DFT results

We ran PET-OMat-S (machine-learned potential) on MoPdGeSi in Pmn21 (remark: doubtful: it relaxed to a cell whose proportions differ from the given one's by over 8%) and found that its cell volume per atom is 15.7 A^3/atom.
When Cu2InAlOSe3 in P1 is calculated with GGA-PBEsol, the lowest ω_opt(Γ) (< 0 if imaginary) is 43.71 cm⁻¹.